Calculated properties

formula, space group, system, method, remark, result
LaHg3Al, I4mm, "+1% biaxial strain in the (001) plane, other dimensions held", DFT (r2SCAN), -, mean nearest-neighbour distance 2.793 Å; shortest La–neighbor distance in the first coordination shell 3.509 Å; largest La–ligand distance in the first coordination shell 3.752 Å
NbRuVW, F-43m, at the lattice parameters of VWMoRu, DFT (r2SCAN), -, mean nearest-neighbour distance 2.670 Å; Nb-site bond length averaged over the 8 nearest neighbours 2.670 Å
ScAg2Zn3, P6/mmm, on the lattice of ScPd2Zn3, DFT (PBEsol), -, mean nearest-neighbour distance 2.609 Å; Ag-site bond length averaged over the 12 nearest neighbours 2.751 Å
GeS₂Zn, R3m, at the lattice parameters of ZnGeSe₂, r²SCAN+rVV10, -, mean nearest-neighbour distance 2.455 Å; avg. 1NN shell distance (S site) 2.474 Å
pyrite-type O₂Pb, -, "[110], [001] shear strain component = +4.5%", DFT (r2SCAN), -, mean nearest-neighbour distance 2.171 Å; shortest O–neighbor distance in the first coordination shell 2.154 Å; largest O–ligand distance in the first coordination shell 2.234 Å
Ti4MoWAl6, C2/m, "+1.6% uniaxial strain along [010], other dimensions held", DFT (r2SCAN), -, mean nearest-neighbour distance 2.699 Å; shortest W–neighbor distance in the first coordination shell 2.688 Å; largest W–ligand distance in the first coordination shell 2.944 Å
Ge2In2STe4, P-3m1, on the lattice of Sn2In2STe4, r²SCAN+rVV10, -, mean nearest-neighbour distance 2.883 Å; Ge-site bond length averaged over the 6 nearest neighbours 2.905 Å
BrCsF₂, R-3m, "(0001) biaxial strain, ε∥ = +1.5%, ε⊥ = 0", DFT (r2SCAN), -, mean nearest-neighbour distance 2.246 Å; shortest Br–neighbor distance in the first coordination shell 1.970 Å; largest Br–ligand distance in the first coordination shell 1.970 Å
Ba₂STe₃, P1, -, DFT (r2SCAN), "doubtful: the k-mesh, or the interpolation on it, may be too coarse", mean nearest-neighbour distance 2.940 Å; mean nearest-neighbour (NN) separation for tellurium 2.791 Å
Ag₂Al₃LiO₆, C2/m, at the lattice parameters of LiAg₂Ga₃O₆, DFT (r2SCAN), -, mean nearest-neighbour distance 1.984 Å; Al-site bond length averaged over the 6 nearest neighbours 1.970 Å
GaSe₃Y, R3m, at the lattice parameters of YInSe₃, rev-vdW-DF2, -, mean nearest-neighbour distance 2.582 Å; Ga-site bond length averaged over the 4 nearest neighbours 2.535 Å
CdIn₆W₃Zn₂, Fmmm, at the lattice parameters of W₃Zn₂CdAl₆, DFT (r2SCAN), -, mean nearest-neighbour distance 2.674 Å; In-site bond length averaged over the 12 nearest neighbours 2.781 Å
SnSi3O8, Pmmm, on the lattice of GeSi3O8, DFT (r2SCAN), -, mean nearest-neighbour distance 1.753 Å; Sn-site bond length averaged over the 6 nearest neighbours 1.923 Å
Hf₅S₃Se₅Te₂, P3m1, "(0001) biaxial strain, ε∥ = +4.5%, ε⊥ = 0", r²SCAN+D3(BJ), -, mean nearest-neighbour distance 2.692 Å; shortest Te–neighbor distance in the first coordination shell 2.897 Å; largest Te–ligand distance in the first coordination shell 2.897 Å
As₂Ba₃O₈, R-3m, at the lattice parameters of Ba₃Ta₂O₈, DFT (r2SCAN), -, mean nearest-neighbour distance 1.922 Å; As-site bond length averaged over the 4 nearest neighbours 1.707 Å
Sr2Ta2O7, Cmcm, +2.25% shear strain between [100] and [001], DFT (r2SCAN), -, mean nearest-neighbour distance 2.040 Å; shortest Sr–neighbor distance in the first coordination shell 2.463 Å; largest Sr–ligand distance in the first coordination shell 2.863 Å
Rb2ThAu2Te4, C2/m, on the lattice of K2ThAu2Te4, DFT (PBEsol), -, mean nearest-neighbour distance 2.938 Å
CdHgNiRh, F-43m, at the lattice parameters of CdRhNiIn, DFT (r2SCAN), -, mean nearest-neighbour distance 2.731 Å; Hg-site bond length averaged over the 8 nearest neighbours 2.731 Å
NbS₂, R-3m, "(0001) biaxial strain, ε∥ = -1.5%, ε⊥ = 0", r²SCAN+D3(BJ), -, mean nearest-neighbour distance 2.463 Å; shortest Nb–neighbor distance in the first coordination shell 2.463 Å; largest Nb–ligand distance in the first coordination shell 2.463 Å
AgNiSrZn, R3m, at the lattice parameters of SrIrNiZn, DFT (r2SCAN), -, mean nearest-neighbour distance 2.606 Å; Ag-site bond length averaged over the 6 nearest neighbours 2.487 Å
AgAs₃Au₄Ba₂, P-4m2, at the lattice parameters of Ba₂AgAu₄Sb₃, DFT (r2SCAN), -, mean nearest-neighbour distance 2.919 Å; avg. 1NN shell distance (As site) 2.795 Å
AgAlS₃Zn, Cm, at the lattice parameters of AgZnGaS₃, hybrid DFT (HSE06), -, mean nearest-neighbour distance 2.314 Å; Al-site bond length averaged over the 4 nearest neighbours 2.281 Å
Ba3Ti2S6, I4/mmm, "+1% biaxial strain in the (001) plane, other dimensions held", DFT (PBEsol), -, mean nearest-neighbour distance 2.567 Å; shortest Ba–neighbor distance in the first coordination shell 3.124 Å; largest Ba–ligand distance in the first coordination shell 3.813 Å
NaGaO2, R-3m, on the lattice of CuGaO2, hybrid DFT (HSE06), -, mean nearest-neighbour distance 1.935 Å; Na-site bond length averaged over the 2 nearest neighbours 1.926 Å
Al₃W, Pm-3m, at the lattice parameters of TiAl₃, DFT (r2SCAN), -, mean nearest-neighbour distance 2.797 Å; W-site bond length averaged over the 12 nearest neighbours 2.797 Å
Al₃As₅GaIn, R3m, at the lattice parameters of InGaAl₃P₅, DFT (r2SCAN), -, mean nearest-neighbour distance 2.385 Å; As-site bond length averaged over the 4 nearest neighbours 2.409 Å
lithium niobite (LiNbO₂), -, "uniaxial ε_[11-20] = -3%, ε⊥ = 0", DFT (r2SCAN), -, mean nearest-neighbour distance 2.081 Å; shortest Nb–neighbor distance in the first coordination shell 2.114 Å; largest Nb–ligand distance in the first coordination shell 2.140 Å
NbZn₂, Immm, at the lattice parameters of NbPd₂, DFT (r2SCAN), -, mean nearest-neighbour distance 2.750 Å; Zn-site bond length averaged over the 12 nearest neighbours 2.800 Å
Pb₂Si₃Sn₃, P3m1, "(10-10) biaxial strain, ε∥ = +1%, ε⊥ = 0", DFT (r2SCAN), -, mean nearest-neighbour distance 2.657 Å; shortest Sn–neighbor distance in the first coordination shell 2.621 Å; largest Sn–ligand distance in the first coordination shell 2.961 Å
AsBaBiCaO₆, R3, at the lattice parameters of BaCaBiSbO₆, DFT (r2SCAN), -, mean nearest-neighbour distance 2.068 Å; As-site bond length averaged over the 6 nearest neighbours 1.911 Å
GaInNSb, Pm, at the lattice parameters of InGaNAs, DFT (PBEsol), -, mean nearest-neighbour distance 2.116 Å; Sb-site bond length averaged over the 4 nearest neighbours 2.662 Å
AuPd₂Pt, P4/mmm, at the lattice parameters of PtPd₂Cu, DFT (r2SCAN), -, mean nearest-neighbour distance 2.716 Å; Au-site bond length averaged over the 12 nearest neighbours 2.720 Å